Calculations on ordered Si0.5Ge0.5 (100) (Pnnm) (hydrogen-terminated film, 11.1 Å thick) with LDA yield a calculated min. direct gap of 1.190 eV.
With LDA, we obtain for AlGaPAs (I-4m2) (remark: doubtful: the cell and its end members may not have kept one structure) a ΔE_mix vs. P4/mmm Al2PAs and P4/mmm Ga2PAs of 9.237 meV/atom.
With r2SCAN+D3(BJ)-ATM+SOC, we obtain for calcium incorporated on the magnesium sublattice (Ca_Mg) (site 2 of 2) in Mg2ScWO6 (R3) (1-in-8 replacement) (remark: doubtful: it includes the strain energy of another functional's geometry) an energy of substitution of -0.4 eV.
With PBEsol, we obtain for a neutral O vacancy (2-fold site) in Sr3Ta2O8 (R-3m) (52-atom cell, from the pure elements) a defect formation energy of 5.4 eV.
With PET-OMAD-S+D3(BJ) (machine-learned potential), we obtain for InGa2Al3SbP5 (R3) an elastic constant C44 of 30.40 GPa, a maximum phonon frequency at Γ (simulation cell) of 447.4 cm^-1, a ΔE_mix vs. R3 InGa2Al3Sb6 and R3 InGa2Al3P6 of 27.03 meV/atom, a VRH Poisson's ratio of 0.293, a Vickers hardness (empirical model) of 5.529 GPa and an aggregate compressional wave velocity V_P of 5.665 km s⁻¹.
Calculations on Pt6AuGa (P4/mmm) with r²SCAN yield a lattice parameter along the a axis of 3.948 Å and a lattice constant c of 7.886 Å.
Calculations on Na2PtS2 (010) (Immm) (9.9-Å-thick slab) with GAM yield an E_surf of 0.5 J m-2.
With PET-OMat-S (machine-learned potential), we obtain for SrPdNiGa5 (Imm2) a bulk modulus B_0 of 69 GPa.
Calculations on a neutral vacancy on the tellurium sublattice (V_Te) (site 2 of 5) in Hg2Zn4SeTe5 (P3m1) (48-site supercell) with HSE06 yield a calculated maximum bandgap in the neighbourhood of the Fermi energy of 0.757 eV and a calculated occupied-unoccupied gap of 0.757 eV.
With HSE06, we obtain for the (110) surface of MgScPtAu (F-43m) (4.6 Å film) an E_vac − E_F of 3.7 eV.
With LDA, we obtain for selenium incorporated on the arsenic sublattice (Se_As) in AsP3 (R3m) (1-in-16 replacement) (remark: doubtful: it includes the strain energy of another functional's geometry) an energy of substitution of 0.9 eV.
Calculations on the (110) surface of HfNiGe (F-43m) (12.3 Å film) with r2SCAN+rVV10 yield an E_surf of 2.6 J m-2.
Calculations on indium incorporated on the molybdenum sublattice (In_Mo) (site 1 of 2) in Mo2VSnS8 (P3m1) (1-in-6 replacement) with vdW-DF-cx (remark: doubtful) yield a net spin magnetisation per cell of 2.247 μB.
Experimentally, SrN6 (Fddd) has a formation enthalpy of 8.8 kJ/mol (298 K). With r²SCAN, we obtain for SrN6 (Fddd) a formation energy from the elements of -0.2 eV atom⁻¹.
With r2SCAN+rVV10, we obtain for MnZnFe4O8 (F-43m) (remark: doubtful: the average over energy may be far from the value at the Fermi level itself, and can even change the other way) a N(E) within ~0.4 eV of E_F of 0.308 states/eV per atom.
With LDA, we obtain for a neutral tin-on-sulfur antisite defect (Sn_S) (next to 3 In and 1 Sn) in MnSnIn4S8 (R3m) (28-atom cell, chemical potentials of the pure elements) (remark: not the ground state; doubtful: it includes the strain energy of another functional's geometry) a defect formation energy of 2.5 eV.